Simulation summary

Task: estimate the r²SCAN result for substitutional Ga on the Si site at the CoSi2(001)/Si(001) interface, sevenfold structure (1.69×10¹⁴ cm⁻²) (remark: another sort of site lies lower; a nearly equal site gives another shift; the contact is strongly strained; an idealized interface; this method failed its lab check).
Answer: relative energy (Si site in the 2nd atomic layer of CoSi2 vs. main interface site) 0.16 eV, relative energy (Co site in bulk-like CoSi2 vs. main interface site) 0.52 eV and relative energy (Si site in bulk-like CoSi2 vs. main interface site) 0.41 eV

Q: What does r²SCAN give for the Nb3In–α-Ga2O3(11-20) interface?
A: The interfacial energy γ is -2.16 J/m^2.

Q: What does HSE give for Tl in place of Ge or Si at the interface of Si0.5Ge0.5 on Si(001) (1.69×10¹⁴ per cm²) (remark: the alloy is an ordered stand-in)?
A: The ΔE_seg (bulk Si → interface) is -0.29 eV, the interfacial segregation energy relative to bulk Si0.5Ge0.5 is 0.06 eV and the site energy inside Si0.5Ge0.5 with respect to that inside Si is -0.35 eV.

Q: What does r²SCAN+rVV10 with HSE06 band edges give for a ZnGeO3(0001)/rhombohedral Al2O3(0001) heterostructure?
A: The hole barrier from ZnGeO3 into Al2O3 is -0.87 eV and the electron barrier from Al2O3 into ZnGeO3 is -4.60 eV.

Q: What does r²SCAN+rVV10 give for a ZnGeAs2(110)/InGaAs2(112) [zincblende (110)] heterostructure, coincidence cell 2 (remark: not checked against measurements)?
A: The hole barrier from ZnGeAs2 into InGaAs2 is 0.03 eV and the electron barrier from InGaAs2 into ZnGeAs2 is 0.39 eV.

Q: What does r²SCAN+rVV10 give for Ba2ZnN2(001) with a LaYO3(100) overlayer?
A: The work of interfacial separation is 0.83 J/m^2, the shortest distance across the interface is 2.46 Å and the interfacial dipole is 1.94 eV.

Task: estimate the HSE06 + SOC result for an AlxGa1−xN (x = 0.875)/AlxGa1−xN (x = 0.75) heterostructure, (10−10) orientation, at the in-plane lattice constant of AlN.
Answer: electron barrier from Al0.875Ga0.125N into Al0.75Ga0.25N -0.186 eV, computed band gap E_g of Al0.875Ga0.125N 5.297 eV and computed band gap E_g of Al0.75Ga0.25N 4.989 eV

Q: What does r²SCAN+rVV10 with dielectric-dependent hybrid r²SCAN band edges give for a Si(110)/SiGe(110) heterostructure, coincidence cell 2 (remark: this method missed its lab check)?
A: The hole barrier from Si into SiGe is -0.39 eV and the electron barrier from SiGe into Si is -0.29 eV.
Measurements on the interface of Si with Si0.5Ge0.5 find a valence band offset of 360 meV (Si0.5Ge0.5's edge is the higher, film, strained, on unstrained Si (y = 0), error 60 meV, in situ x-ray photoemission) and a conduction band offset of 130 meV (Si0.5Ge0.5's edge is the higher, film, strained, on Si0.75Ge0.25 buffer, error 60 meV, in situ x-ray photoemission).

Task: estimate the r²SCAN+rVV10 with HSE06 band edges result for an ε-GaSe(0001)/MgSe2(100) heterostructure.
Answer: hole barrier from GaSe into MgSe2 0.38 eV and electron barrier from MgSe2 into GaSe -0.51 eV

Q: What does r²SCAN+rVV10 give for orthorhombic BiVO4(010) with a LaSb(100) overlayer?
A: The shortest distance across the interface is 2.49 Å and the interfacial dipole is -1.08 eV.

Q: What does r²SCAN+rVV10 give for FeP2(001) with a hexagonal La(0001) overlayer?
A: The shortest distance across the interface is 2.55 Å and the interfacial dipole is -1.54 eV.

Task: estimate the a dielectric-dependent hybrid + SOC result for a β-AlInxGa1−xO3 (x = 0.5)/β-(AlxGa1−x)2O3 (x = 0.125) heterostructure, (−201) orientation, at the in-plane lattice constant of β-Al0.25Ga1.75O3 (remark: this method failed a lab check: barrier for holes).
Answer: hole barrier from β-AlIn0.5Ga0.5O3 into β-Al0.25Ga1.75O3 0.275 eV

Task: estimate the r²SCAN result for the Ru host with In solute.
Answer: SFE slope dγ_SF/dc -44.709 mJ/m² per at.%, SF energy of the undoped metal 702.062 mJ/m² and solute-induced volume change ΔV per solute atom 5.855 Å^3

Q: What does r²SCAN with hybrid band edges give for an amorphous P0.7Al0.3O2.2 gate dielectric on GaSb (remark: a learned potential made the glass; this method failed its lab check)?
A: The electron barrier from GaSb into P0.7Al0.3O2.2 is 4.07 eV and the hole barrier from GaSb into P0.7Al0.3O2.2 is 4.557 eV.

Q: What does r²SCAN with HSE06 band edges give for crystalline MoVC2 on top of amorphous Al2O3, with 4.5 O/nm² at the interface (remark: a learned potential made the glass; doubtful)?
A: The hole barrier height is 3.773 eV.

Q: What does dielectric-dependent PBE0 give for amorphous Al0.6Si0.4O1.7 on monolayer WS2 (remark: a learned potential made the glass; this method failed its lab check)?
A: The computed E_g of the dielectric is 8.139 eV.

Task: estimate the HSE06 + SOC result for an In0.5625Ga0.4375As0.625Sb0.375/AlSb heterostructure, (001) orientation, at the in-plane lattice constant of InAs.
Answer: electron barrier from In0.5625Ga0.4375As0.625Sb0.375 into AlSb 1.081 eV, hole barrier from In0.5625Ga0.4375As0.625Sb0.375 into AlSb 0.110 eV, computed band gap E_g of In0.5625Ga0.4375As0.625Sb0.375 0.228 eV and computed band gap E_g of AlSb 1.419 eV

Q: What does r²SCAN give for Mg on top of amorphous HfO2 (remark: a learned potential made the glass)?
A: The separated-electrode WF is 3.576 eV.

Q: What does a dielectric-dependent hybrid + SOC give for a β-AlGaO3/β-Ga2O3 heterostructure, (−201) orientation, at the in-plane lattice constant of β-Al0.5Ga1.5O3?
A: The electron barrier from β-AlGaO3 into β-Ga2O3 is -0.866 eV, the computed band gap E_g of β-AlGaO3 is 6.225 eV and the computed band gap E_g of β-Ga2O3 is 5.163 eV.

Task: estimate the r²SCAN+rVV10 result for Y2SiO5(11-1) with a Ba4Sb2O(101) overlayer.
Answer: work of interfacial separation 1.17 J/m^2, shortest distance across the interface 2.48 Å and interfacial dipole -0.24 eV

Task: estimate the r²SCAN+rVV10 with HSE06 band edges result for a Pb3O4(100)/Ge(110) heterostructure.
Answer: hole barrier from Pb3O4 into Ge -1.38 eV and electron barrier from Ge into Pb3O4 -0.30 eV

Task: estimate the r²SCAN+rVV10 with HSE06 band edges result for Fdd2 Ag2O3(010) on F-43m AlP(100).
Answer: hole barrier from Ag2O3 into AlP -0.81 eV and electron barrier from AlP into Ag2O3 -1.38 eV

Task: estimate the r²SCAN+rVV10 result for BaSO4(001) (baryte structure) covered by Ba(110) (remark: this method failed its lab check).
Answer: work of separation (WoS) 0.46 J/m^2, min(W_sep, 2γ_metal) 0.46 J/m^2 and contact angle θ 81 degrees

Task: estimate the r²SCAN result for Pb on GaAs(001).
Answer: interfacial energy γ 0.59 J/m^2

Task: estimate the r²SCAN+rVV10 with HSE06 band edges result for an AlP(110)/TlI(001) heterostructure.
Answer: hole barrier from AlP into TlI 0.18 eV

Task: estimate the r²SCAN+rVV10 result for SnTe(100) with a hexagonal CdS(11-20) overlayer.
Answer: work of interfacial separation 0.34 J/m^2, shortest distance across the interface 2.70 Å and interfacial dipole 0.23 eV

Task: estimate the dielectric-dependent PBE0 result for amorphous Ga0.8In0.2O1.29N0.14 on 4H-SiC (remark: a learned potential made the glass).
Answer: computed E_g of the dielectric 3.598 eV

Q: What does r²SCAN+rVV10 give for Fd-3m ZrW2(100) on Cmcm La3TaO7(100) (remark: this method failed a lab check: work of separation)?
A: The work of interfacial separation is 2.36 J/m^2.

Task: estimate the r²SCAN with HSE06 band edges result for the MnAlGe–ZnO(0001) interface (remark: this method failed its lab check).
Answer: electron barrier height -0.61 eV and hole barrier height 3.11 eV

Task: estimate the r²SCAN result for Sb-doped TiSi(010)/Si(110) interface (Sb on Si site) (1.59×10¹⁴ cm⁻²) (remark: the contact is strongly strained; an idealized interface; this method failed its lab check).
Answer: substitutional impurity energy in the bulk of the silicon, referenced to the principal interfacial site 1.40 eV, relative energy when substituting for Si in the 5th Si atomic layer (main interface site = 0) 1.31 eV, ΔE (substituting for Si in Si atomic layer 3, relative to the main interface site) 1.09 eV, substitutional impurity energy in the second atomic plane of silicon, referenced to the principal interface site 0.74 eV, energy change on moving the impurity from the main interface site to a substitutional site in the first silicon atomic layer 0.00 eV and relative energy (Si site in bulk-like TiSi vs. main interface site) 2.34 eV

Task: estimate the r²SCAN+rVV10 with HSE06 band edges result for a CuInS2(110)/GaP(110) heterostructure (remark: this method missed its lab check).
Answer: electron barrier from GaP into CuInS2 -1.11 eV

Q: What does r²SCAN+rVV10 give for CuGaSe2(110) with a RbHgF3(110) overlayer?
A: The work of interfacial separation is 0.95 J/m^2, the shortest distance across the interface is 1.82 Å and the interfacial dipole is 0.14 eV.